gallium aluminum antimonide (GaAl4Sb5) in No. 44
functional: r2SCAN meta-GGA
electronic permittivity by r2SCAN: 10.94

B1 LiCl
functional: r2SCAN meta-GGA
electronic permittivity by r2SCAN: 2.83
lab value: electronic permittivity = 2.7 (NaCl type, infrared reflectivity oscillator fit)